{"compound": "LaIrSbO₆", "space_group": "P312", "method": "r²SCAN", "electron mass (in the ab plane) [m_e]": 6.3, "electron mass (along c) [m_e]": 8.7}
{"compound": "C18H28CoN6O12", "space_group": "P-1", "method": "r2SCAN+rVV10", "electron mass (at 3° from [110]) [m_e]": 8.2, "electron mass (at 14° from [1−10]) [m_e]": 12}
{"compound": "Pd(SeO₃)₂", "space_group": "P2₁/c", "method": "r²SCAN", "electron mass (at 14° from the normal to the ab plane) [m_e]": 1.4, "electron mass (along b) [m_e]": 1.6, "electron mass (at 14° from a) [m_e]": 1.9}
{"compound": "potassium bismuth neptunium sulfide K₃Bi₂NpS₆", "space_group": "C2/m", "method": "r2SCAN+rVV10", "electron mass (along a) [m_e]": 0.56, "electron mass (along b) [m_e]": 0.58, "electron mass (normal to the ab plane) [m_e]": 32}
{"compound": "SrCaMn(PO₄)₂", "space_group": "P1̄", "method": "r2SCAN+U", "electron mass (at 11° from a) [m_e]": 0.50, "electron mass (at 9° from c) [m_e]": 0.57, "electron mass (at 13° from the normal to the ac plane) [m_e]": 0.61}
{"compound": "magnesium aluminate", "space_group": "P3m1", "method": "r²SCAN", "electron mass (in the ab plane) [m_e]": 0.41, "electron mass (along c) [m_e]": 0.46}
{"compound": "KLi6SbO6", "space_group": "R-3m", "method": "r²SCAN", "electron mass (in the ab plane) [m_e]": 0.49, "electron mass (along c) [m_e]": 0.62}
{"compound": "calcium iron boride CaFeB₁₄", "space_group": "Imma", "method": "r²SCAN", "electron mass (along b) [m_e]": 0.34, "electron mass (along c) [m_e]": 0.47, "electron mass (along a) [m_e]": 0.76}
{"compound": "Li₂SbAsS₄", "space_group": "Imma", "method": "r²SCAN", "electron mass (along a) [m_e]": 0.21, "electron mass (along c) [m_e]": 0.47, "electron mass (along b) [m_e]": 0.79}
{"compound": "Rb3Ce2AcTe6", "space_group": "C2/m", "method": "r2SCAN+rVV10", "electron mass (along a) [m_e]": 21, "electron mass (along b) [m_e]": 22}
{"compound": "potassium lithium telluride K₂LiTe₂", "space_group": "C2/m", "method": "r2SCAN+rVV10", "electron mass (at 18° from [10−1]) [m_e]": 0.20, "electron mass (along b) [m_e]": 2.0, "electron mass (at 12° from [101]) [m_e]": 4.6}
{"compound": "Na3Ce2NpN6", "space_group": "C2/m", "method": "r²SCAN", "electron mass (at 2° from c) [m_e]": 11}
{"compound": "C₅H₄O₂N₂", "space_group": "P2₁/m", "method": "r2SCAN+rVV10", "electron mass (at 3° from c) [m_e]": 2.0, "electron mass (along b) [m_e]": 3.3, "electron mass (at 3° from the normal to the bc plane) [m_e]": 23}
{"compound": "TlAs₄O₆I", "space_group": "P6/mmm", "method": "r2SCAN+rVV10", "electron mass (in the ab plane) [m_e]": 0.44, "electron mass (along c) [m_e]": 2.3}
{"compound": "RbBiF4", "space_group": "Pmmn", "method": "r²SCAN", "electron mass (along a) [m_e]": 1.0, "electron mass (along b) [m_e]": 1.6, "electron mass (along c) [m_e]": 6.2}
{"compound": "octasulfur monoxide", "space_group": "Pca2₁", "method": "r2SCAN+rVV10", "electron mass (along a) [m_e]": 1.1, "electron mass (along b) [m_e]": 2.0, "electron mass (along c) [m_e]": 3.4}
{"compound": "lanthanum disilicate", "space_group": "C2/m", "method": "r²SCAN", "electron mass (at 10° from c) [m_e]": 0.57, "electron mass (along b) [m_e]": 0.83, "electron mass (at 10° from the normal to the bc plane) [m_e]": 0.88}
{"compound": "GdI4", "space_group": "C2/m", "method": "r2SCAN+rVV10", "electron mass (at 8° from a) [m_e]": 0.53, "electron mass (at 8° from the normal to the ab plane) [m_e]": 3.8}
{"compound": "Ba₂OsO₅(OH)", "space_group": "Cm", "method": "r²SCAN", "electron mass (along b) [m_e]": 2.4, "electron mass (at 2° from c) [m_e]": 2.7, "electron mass (at 2° from the normal to the bc plane) [m_e]": 3.5}
{"compound": "magnesium orthogermanate", "space_group": "Imma", "method": "r²SCAN", "electron mass (along b) [m_e]": 0.31, "electron mass (along c) [m_e]": 0.35, "electron mass (along a) [m_e]": 0.37}
{"compound": "C4H6AgN3O3S", "space_group": "P-1", "method": "r2SCAN+rVV10", "electron mass (at 5° from [1−10]) [m_e]": 0.92, "electron mass (at 8° from [110]) [m_e]": 2.3, "electron mass (at 6° from the normal to the ab plane) [m_e]": 11}
{"compound": "Ba₂MgB₆O₁₂", "space_group": "R3̄", "method": "r²SCAN", "electron mass (in the ab plane) [m_e]": 0.67, "electron mass (along c) [m_e]": 0.43}
{"compound": "Eu(OH)Cl", "space_group": "P6₃mc", "method": "r²SCAN", "electron mass (in the ab plane) [m_e]": 0.44, "electron mass (along c) [m_e]": 0.46}
{"compound": "RaLaZnRuO₆", "space_group": "Cm", "method": "r²SCAN", "electron mass (at 26° from the normal to the ab plane) [m_e]": 4.2, "electron mass (along b) [m_e]": 7.7, "electron mass (at 6° from [10−1]) [m_e]": 8.6}